Ag_2 cluster on the bare buckled-dimer Si(100) surface in its p(2×2) cell, energetically preferred flat adsorption geometry; r2SCAN+rVV10 (remark: may include a change of the surface itself); shortest intracluster Ag–Ag distance 3.11 Å; shortest distance to a surface Si atom 2.52 Å; total Hirshfeld spin moment of the cluster 0.0 μ_B; cluster–substrate binding energy excluding the relaxation of the detached cluster (positive = bound) 4.57 eV